| Crystal | Symmetry | Method | Remark | Result |
|---|---|---|---|---|
| rubidium dititanate | Cmce, No. 64 | DFT-r2SCAN | - | self-trapping energy EST for electrons 0.46 eV; electron polaron level below the CBM 1.38 eV; E_CBM − E_level for an electron self-trapped on titanium 1.38 eV |
| CsAs₃O₆ | P1̄, No. 2 | r²SCAN+rVV10 | - | self-trapping energy EST for electrons 1.09 eV; electron polaron level below the CBM 3.19 eV; energy gain from electron self-localization on a metal or metalloid atom 1.09 eV |
| monoclinic Li2ZrO3 | C2/c | DFT-r2SCAN | - | self-trapping energy EST for electrons 0.36 eV; electron polaron level below the CBM 1.68 eV |
| Y₄SrSi₃O₁₃ | P3̄, No. 147 | DFT-r2SCAN | - | self-trapping energy EST for electrons 0.56 eV; electron polaron level below the CBM 2.43 eV; E_CBM − E_level for an electron self-trapped on yttrium 2.43 eV |
| alpha-molybdic oxide | - | r²SCAN+rVV10 | - | self-trapping energy EST for electrons 0.24 eV; electron polaron level below the CBM 0.73 eV |
| Tl2VO4(AsO4) | I-4 | r²SCAN+rVV10 | no self-trapped carrier was found | self-trapping energy EST for electrons 0.00 eV |
| TlLiNaKF₆ | P2₁, No. 4 | DFT-r2SCAN | - | self-trapping energy EST for electrons 1.30 eV; electron polaron level below the CBM 3.14 eV; energy gain from electron self-localization on a metal or metalloid atom 1.30 eV |
| Cd₃Ba₂O₅ | Immm, No. 71 | DFT-r2SCAN | no self-trapped carrier was found | self-trapping energy EST for electrons 0.00 eV |
| K5Ti4O6F9 | P-3m1 | DFT-r2SCAN | - | self-trapping energy EST for electrons 0.58 eV; electron polaron level below the CBM 1.51 eV; energy gain from electron self-localization on a metal or metalloid atom 0.58 eV |
| Hf₄As₈O₂₇ | P1, No. 1 | DFT-r2SCAN | - | self-trapping energy EST for electrons 1.48 eV; electron polaron level below the CBM 2.71 eV; energy gain from electron self-localization on a metal or metalloid atom 1.48 eV |
| MoMgBiLiO₆ | Pnma, No. 62 | DFT-r2SCAN | - | self-trapping energy EST for electrons 0.83 eV; electron polaron level below the CBM 1.93 eV; energy gain from electron self-localization on a metal or metalloid atom 0.83 eV |
| sodium hexafluorobismuthate | R3̄, No. 148 | DFT-r2SCAN | - | self-trapping energy EST for electrons 0.96 eV; electron polaron level below the CBM 2.29 eV; energy gain from electron self-localization on a metal or metalloid atom 0.96 eV |
| BaSn(BO3)2 | R-3 | DFT-r2SCAN | - | self-trapping energy EST for electrons 0.67 eV; electron polaron level below the CBM 2.50 eV; energy gain from electron self-localization on a metal or metalloid atom 0.67 eV |
| hafnium germanate | C2, No. 5 | DFT-r2SCAN | - | self-trapping energy EST for electrons 1.19 eV; electron polaron level below the CBM 2.61 eV; energy gain from electron self-localization on a metal or metalloid atom 1.19 eV |
| ZrPaSrNaO₆ | P2₁, No. 4 | DFT-r2SCAN | - | self-trapping energy EST for electrons 0.96 eV; electron polaron level below the CBM 1.90 eV; energy gain from electron self-localization on a metal or metalloid atom 0.96 eV |
| NaBiCd₄O₁₀B₂ | Pnma, No. 62 | DFT-r2SCAN | no self-trapped carrier was found | self-trapping energy EST for electrons 0.00 eV |